gaseous SnHEt3⁻, doublet, anion of: triethylhydridotin
functional: ωB97X-D3(BJ)
remark: the ion is at best metastable
largest C-Sn-H angle: 170 degrees